Computed values

Within r²SCAN, ZrNiRhIr (space group Pmmm) is found to have a nearest-neighbour Ni–Ir distance of 2.72 angstrom and a nearest-neighbour Zr–Rh distance of 2.72 angstrom.
CsCo(SeO₄)₂ (space group P-1, No. 2) was studied in r2SCAN+U, where its nearest-neighbour Se–O distance equals 1.62 angstrom, its nearest-neighbour Co–O distance equals 1.96 angstrom and its nearest-neighbour Cs–O distance equals 3.13 angstrom.
Within r2SCAN+U, NpO₂Cl₂ (space group Pnma, No. 62) is found to have a nearest-neighbour Np–O distance of 1.72 angstrom and a nearest-neighbour Np–Cl distance of 2.70 angstrom.
Within r²SCAN, RhPt₃Ga (space group Cmcm, No. 63) is found to have a nearest-neighbour Pt–Ga distance of 2.63 angstrom and a nearest-neighbour Rh–Pt distance of 2.69 angstrom.
Y2MgCo (space group P4/mmm) was studied in r²SCAN, where its nearest-neighbour Y–Co distance equals 2.93 angstrom and its nearest-neighbour Y–Mg distance equals 3.42 angstrom.
Y₂MgRh (space group P4/mmm, No. 123) was studied in r²SCAN, where its nearest-neighbour Y–Rh distance equals 2.97 angstrom and its nearest-neighbour Y–Mg distance equals 3.37 angstrom.
Within r²SCAN, Sc₈CAs₃Se₃ (space group R-3m, No. 166) is found to have a nearest-neighbour Sc–C distance of 2.33 angstrom, a nearest-neighbour Sc–As distance of 2.64 angstrom and a nearest-neighbour Sc–Se distance of 2.75 angstrom.
NaB₁₅ (space group I2₁2₁2₁, No. 24) was studied in r²SCAN, where its smallest boron–boron separation d_min equals 1.70 angstrom and its nearest-neighbour Na–B distance equals 2.52 angstrom.
CsCrUO₆(OH)·H₂O (space group P2₁/c, No. 14) was studied in r²SCAN, where its nearest-neighbour O–H distance equals 0.97 angstrom, its nearest-neighbour Cr–O distance equals 1.60 angstrom, its nearest-neighbour U–O distance equals 1.79 angstrom and its nearest-neighbour Cs–O distance equals 3.07 angstrom.
Within r²SCAN, Cs2BrClF8 (space group Immm) is found to have a nearest-neighbour Cl–F distance of 1.82 angstrom, a nearest-neighbour Br–F distance of 1.90 angstrom and a nearest-neighbour Cs–F distance of 3.03 angstrom.
Within r²SCAN, Rh₃PdAl₄ (space group P4/mmm, No. 123) is found to have a nearest-neighbour Rh–Al distance of 2.58 angstrom and a nearest-neighbour Pd–Al distance of 2.65 angstrom.
Within r²SCAN, Fe2RuZnC (space group P4/mmm) is found to have a nearest-neighbour Fe–C distance of 1.91 angstrom, a nearest-neighbour Ru–C distance of 2.00 angstrom and a nearest-neighbour Ru–Zn distance of 2.70 angstrom.
Within r²SCAN, Sr3Cu2RhO9 (space group P-3m1) is found to have a nearest-neighbour Cu–O distance of 1.90 angstrom, a nearest-neighbour Rh–O distance of 1.92 angstrom and a nearest-neighbour Sr–O distance of 2.70 angstrom.
Within r2SCAN+rVV10, AlPSe4 (space group I222) is found to have a nearest-neighbour P–Se distance of 2.22 angstrom and a nearest-neighbour Al–Se distance of 2.40 angstrom.
Sr₄SbSe₂Cl (space group I4/mmm, No. 139) was studied in r2SCAN+rVV10, where its nearest-neighbour Sr–Cl distance equals 3.17 angstrom, its nearest-neighbour Sr–Sb distance equals 3.17 angstrom and its nearest-neighbour Sr–Se distance equals 3.17 angstrom.
ZrTiSi (space group P4/nmm, No. 129) was studied in r²SCAN, where its nearest-neighbour Ti–Si distance equals 2.69 angstrom and its nearest-neighbour Zr–Si distance equals 2.79 angstrom.
TiPd₄Zn₃ (space group I4/mmm, No. 139) was studied in r²SCAN, where its nearest-neighbour Pd–Zn distance equals 2.66 angstrom and its nearest-neighbour Ti–Pd distance equals 2.67 angstrom.
Within r²SCAN, Hf₂SbAs (space group P6₃/mmc, No. 194) is found to have a nearest-neighbour Hf–As distance of 2.66 angstrom and a nearest-neighbour Hf–Sb distance of 2.93 angstrom.
LiPu₄O₁₂ (space group C2/m, No. 12) was studied in r²SCAN, where its nearest-neighbour Pu–O distance equals 1.83 angstrom and its nearest-neighbour Li–O distance equals 2.03 angstrom.
ZrNi₂Au (space group I-4m2, No. 119) was studied in r²SCAN, where its nearest-neighbour Ni–Au distance equals 2.66 angstrom and its nearest-neighbour Zr–Ni distance equals 2.66 angstrom.
K₂PaU₃O₁₂ (space group R-3m, No. 166) was studied in r²SCAN, where its nearest-neighbour U–O distance equals 2.08 angstrom, its nearest-neighbour Pa–O distance equals 2.18 angstrom and its nearest-neighbour K–O distance equals 2.96 angstrom.
Within r2SCAN+rVV10, C₂₂H₂₀F₁₂HgN₄P₂ (space group P-1, No. 2) is found to have a nearest-neighbour H–C distance of 1.08 angstrom, a nearest-neighbour N–C distance of 1.35 angstrom, a smallest carbon–carbon separation d_min of 1.36 angstrom, a nearest-neighbour P–F distance of 1.61 angstrom and a nearest-neighbour Hg–C distance of 2.08 angstrom.
Within r²SCAN, Hf₆GaBi₂ (space group P-62m, No. 189) is found to have a nearest-neighbour Hf–Ga distance of 2.67 angstrom and a nearest-neighbour Hf–Bi distance of 2.97 angstrom.
Within r2SCAN+rVV10, CsCuAm2S4 (space group Cmcm) is found to have a nearest-neighbour Cu–S distance of 2.30 angstrom, a nearest-neighbour Am–S distance of 2.76 angstrom and a nearest-neighbour Cs–S distance of 3.36 angstrom.